Computed values

CCSD(T)//ωB97X-D3(BJ) gives the gas-phase dissociative ionization e⁻ + SnH3(tBu) → SnH2(tBu)⁺ + H + 2 e⁻ (remark: not checked against measurements) a thermodynamic energy threshold E_thr at 0 K of 10.09 eV.

B2GP-PLYP-D3(BJ)//ωB97X-D3(BJ) predicts that RuF4⁺ formation from gas-phase RuF5 (e⁻ + RuF5 → RuF4⁺ + F + 2e⁻) (remark: not checked against measurements; a ground state's spin is unsure) has a thermodynamic energy threshold E_thr at 0 K of 14.13 eV.

ωB97M-V//ωB97X-D3(BJ) predicts that the gas-phase dissociative electron attachment e⁻ + EtCHO → CH2CHO⁻ + CH3 (parent molecule: propanal) (remark: not checked against measurements) has a thermodynamic energy threshold E_thr at 0 K of 1.77 eV.

CCSD(T)//ωB97X-D3(BJ) predicts that the dissociative attachment process e + CHClBr → Cl + CHBr⁻ in the gas phase (remark: not checked against measurements) has a thermodynamic energy threshold E_thr at 0 K of 2.11 eV.

r2SCAN-D4//ωB97X-D3(BJ) gives the gas-phase dissociative ionization e⁻ + Ge(OH)(dmap) → Ge(OH) + dmap⁺ (rearranged) + 2 e⁻ (dmap: 1-dimethylamino-2-propoxo) (remark: not checked against measurements) a thermodynamic energy threshold E_thr at 0 K of 9.29 eV.

B2GP-PLYP-D3(BJ)//ωB97X-D3(BJ) gives CClI2⁺ formation from gas-phase CCl2I2 (e⁻ + CCl2I2 → CClI2⁺ + Cl + 2e⁻) (remark: this method's mean absolute error is over its lab check's limit) a thermodynamic energy threshold E_thr at 0 K of 10.31 eV.

ωB97M-V//ωB97X-D3(BJ) predicts that the dissociative attachment process e + ZrFCl → F + ZrCl⁻ in the gas phase (remark: not checked against measurements) has a thermodynamic energy threshold E_thr at 0 K of 5.70 eV.

ωB97M-V//ωB97X-D3(BJ) predicts that PO2⁻ formation from gaseous PO2I by electron-induced ion-pair dissociation with loss of I⁺ (remark: not checked against measurements) has a thermodynamic energy threshold E_thr at 0 K of 9.00 eV.

r2SCAN-D4//ωB97X-D3(BJ) predicts that the gas-phase dissociative ionization e⁻ + TiPhCl3 → TiCl3⁺ + Ph + 2 e⁻ (remark: not checked against measurements) has a thermodynamic energy threshold E_thr at 0 K of 11.38 eV.

CCSD(T)//ωB97X-D3(BJ) gives the gas-phase dissociative ionization e⁻ + V(NEtMe) → V + NEtMe⁺ (rearranged) + 2 e⁻ (remark: not checked against measurements; a ground state's spin is unsure) a thermodynamic energy threshold E_thr at 0 K of 8.20 eV.

r2SCAN-D4//ωB97X-D3(BJ) predicts that dissociative ionization of gaseous VH2 into VH + H⁺ + 2 e⁻ by electron impact (remark: not checked against measurements) has a thermodynamic energy threshold E_thr at 0 K of 16.01 eV.

B2GP-PLYP-D3(BJ)//ωB97X-D3(BJ) predicts that AsOCl2⁺ formation from gas-phase AsOCl3 (e⁻ + AsOCl3 → AsOCl2⁺ + Cl + 2e⁻) (remark: not checked against measurements) has a thermodynamic energy threshold E_thr at 0 K of 12.31 eV.

ωB97M-V//ωB97X-D3(BJ) predicts that the gas-phase dissociative electron attachment e⁻ + SbHF → SbF + H⁻ (remark: not checked against measurements) has a thermodynamic energy threshold E_thr at 0 K of 1.80 eV.

PBE0-D3(BJ)//ωB97X-D3(BJ) gives the gas-phase dissociative electron attachment e⁻ + Ge(NHMe)4 → Ge(NHMe)3 + NHMe⁻ (remark: not checked against measurements) a thermodynamic energy threshold E_thr at 0 K of 2.96 eV.

r2SCAN-D4//ωB97X-D3(BJ) predicts that the electron-attachment-induced cleavage of vapor-phase NbOBr2 into neutral NbOBr and the atomic bromine anion (remark: not checked against measurements) has a thermodynamic energy threshold E_thr at 0 K of 0.94 eV.

r2SCAN-D4//ωB97X-D3(BJ) gives the gas-phase dissociative electron attachment e⁻ + MoMeCl2 → MoMeCl⁻ + Cl (remark: not checked against measurements) a thermodynamic energy threshold E_thr at 0 K of 2.70 eV.